SiH2(OH)-SiH2F + CH3CO3H reaction (aqueous Si-Si oxidation, cluster model of Si), stepwise oxidative pathway, 1 M etchant, 3 added explicit waters / ωB97M-V/SMD//B3LYP-D4 (remark: this method missed its lab check) / ΔG‡(25 °C, largest rise from reactants or any earlier minimum): 64.2 kJ/mol / log10 of the reaction rate per bond in 1/s from the Eyring equation at 25 °C with 1 M etchant: 1.5 / per-bond log_10(k_TST/L mol⁻¹ s⁻¹) at 25 °C in the dilute limit: 1.5
HfO2 (space group Pca21), F on O's site next to a vacancy of O, in its lowest form at each charge / HSE06 (remark: not checked against measurements) / E_f(strained) − E_f(unstrained) for q = +1 at E_F = E_VBM, hydrostatic ΔV/V_0 = -1.5%: -36 meV / E_f(strained) − E_f(unstrained) for q = +1 at E_F = E_VBM, hydrostatic ΔV/V_0 = +1.5%: 24 meV / change in defect formation energy at -2% biaxial strain in the (001) plane for charge state +1, with the Fermi level at the VBM: -30 meV / change in defect formation energy at +2% biaxial strain in the (001) plane for charge state +1, with the Fermi level at the VBM: -14 meV / strain-induced shift in formation energy for charge state q = +1 with E_F at the valence band maximum, uniaxial stress along [100], ε = -1%: 12 meV / strain-induced shift in formation energy for charge state q = +1 with E_F at the valence band maximum, uniaxial stress along [100], ε = +1%: -16 meV
(101)-oriented α-cristobalite SiO2 with 4.9 × 10¹⁴ surface Cl atoms/cm², surface Cl atom (bonded to Si; 0.4 Å below the surface's top heavy atom; one of 4 alike) / PBEsol ΔSCF on r²SCAN+rVV10 geometries (remark: its lab check passed, but had no case like this) / Cl 2p3/2 photoelectron peak position on a vacuum-referenced binding-energy scale calibrated with one experimental line: 205.88 eV
second transition state in the aqueous oxidation of the Ge-Si bond of GeH(GeH3)2-SiH3 (a cluster model of SiGe) by H2O2, 3 further explicit waters, etchant at 1 mol/L, multistep oxidation; at this point: Ge-O forms, Ge-Si breaks, O-O breaks and 2 H transfers / ωB97M-V/SMD//B3LYP-D4 / Ge-Si Wiberg bond order (bond to the leaving group): 0.57 / IAO partial charge of the central Ge: -0.12 e / q_IAO(leaving Si): 0.78 e / Wiberg index of the developing Ge···O bond: 0.12
orthorhombic Hf0.5Zr0.5O2(100)/amorphous Al2O3 stack, O atom (bonded to 2 Hf at 2.03 to 2.17 Å and 1 Zr at 2.12 Å; 5.8 Å into the orthorhombic Hf0.5Zr0.5O2 from the interface) in a stack / PBEsol ΔSCF on HSE06 geometries (remark: atoms' shifts narrowly missed their lab check; one small model of the interface; the alloy is an ordered stand-in) / O 1s BE shift (vs. mean line inside orthorhombic Hf0.5Zr0.5O2): -0.18 eV / initial-state part of the O 1s shift (relative to the mean line inside the orthorhombic Hf0.5Zr0.5O2): -0.19 eV / final-state (screening) part of the O 1s shift (relative to the mean line inside the orthorhombic Hf0.5Zr0.5O2): 0.01 eV
ligand exchange [Ti(C6H4O2)(OH)2(H2O)2] + C6H6O2 → [Ti(C6H4O2)2(H2O)2] + 2 H2O in water, ligand, in any protonation state: catecholate / ωB97M-V/SMD//B3LYP-D4 with 12 explicit outer waters (remark: not checked against measurements, and ωB97M-V/SMD's mean absolute error on binding constants is 1.8 log units) / log_10 K (25 °C): 5.2 / standard-state reaction Gibbs free energy (25 °C): -29.7 kJ/mol
unsupported w-AlN(0001) film (P6_3mc, 6 cation layers), 2×2 surface unit cell (33 Å²) with 3 each of OH⁻ and H⁺ adsorbed on the positive and negative sides, respectively / r²SCAN+rVV10 (remark: not checked against measurements; sensitive to the arrangement of H; the k-mesh can miss a band edge) / IP of the P+ surface: 5.37 eV / ionization potential of the negatively polarized surface: 3.76 eV / electron affinity (positive polarization face): 2.39 eV / electron affinity (EA) on the face with negative polarisation charge: 0.78 eV / calculated energy band gap (counting any surface states): 2.98 eV
gas-phase dissociative electron attachment e⁻ + TeH(SMe) → Te(SMe)⁻ + H / B2GP-PLYP-D3(BJ)//ωB97X-D3(BJ) (remark: not checked against measurements) / thermochemical reaction threshold ΔE(0 K): 0.56 eV
amorphous Al2O3 with 7.2 OH per nm², reaction O-H* + SiMe2Cl2 → O-SiMe2Cl* + HCl (SiMe2Cl2 = dichlorodimethylsilane), 1.11 nm² cell / HSE06-D3(BJ)//r²SCAN+rVV10 (remark: r2SCAN+rVV10 missed its lab check on barriers; one patch of a glass that a learned potential made; the slab has a lower form) / transition-state energy relative to the adsorbed state: 0.04 eV / TS energy relative to separated reactants: -0.95 eV
antipolar orthorhombic (Pbca) HfO2 with Si on 12.5% of the cation sites, with the dopants filling adjacent cation planes in turn, normal to the polar phase's c axis, Hf28Si4O64 periodic cell, no epitaxial constraint, relaxed lattice / r2SCAN (remark: not checked against measurements) / shortest pseudocubic lattice parameter: 5.004 Å / intermediate-length cell edge in the pseudocubic setting: 5.021 Å / long-axis lattice parameter of the pseudocubic cell: 5.200 Å
two-atom system of uncharged Al and S in free space, putative electronic ground state / scalar-relativistic r²SCAN / ε_HOMO(R = 0.9 Å): -3.58 eV / ε_HOMO(R = 1 Å): -3.64 eV / ε_HOMO(R = 1.1 Å): -3.96 eV / ε_HOMO(R = 1.2 Å): -4.44 eV / ε_HOMO(R = 1.3 Å): -4.95 eV / ε_HOMO(R = 1.4 Å): -5.37 eV
TiSi2 (space group #70), (110) cleavage, C54 cell with b < a < c, bulk interplanar distance d = 0.72 Å at the cut, Si top layer on both cleavage surfaces / PBEsol on rescaled r²SCAN geometries (remark: not checked against measurements; may be of another magnetic state) / relaxed W_sep (1×1 cell, total for the two surfaces): 4.34 J/m2 / unrelaxed work of separation (both surfaces combined): 5.24 J/m2 / σ_max of the rigid traction–separation curve (estimated at the r²SCAN peak position): 32.5 GPa
gas-phase abstraction Ir(acac)(CO)2 + OH → Ir(CH3C(O)CHC(CH2)O)(CO)2 + H2O, acac: acetylacetonate / ωB97M-V//ωB97X-D3(BJ) (remark: this method missed its lab check on activation energies) / Δ‡H at 298 K (doublet PES, referenced to separated reactants): 0.3 kJ/mol
gaseous Sc(SiH3)3, name: tris(silyl)scandium / ωB97X-D3(BJ) / E_ZPE: 1.913 eV
O diffusion along the Σ5 (001) twist grain boundary in fcc Rh / RPBE (remark: the same calculation in r2SCAN missed its lab check) / energy barrier for interstitial oxygen migration parallel to [310]: 1.03 eV / energy barrier for interstitial oxygen migration parallel to [-130]: 1.03 eV
gas-phase reaction AlCl2(OtBu) → AlCl(OtBu) + Cl / r²SCAN-D4//PBE0-D3(BJ) (remark: not checked against measurements) / bond dissociation energy at 298 K (as an enthalpy): 481.1 kJ/mol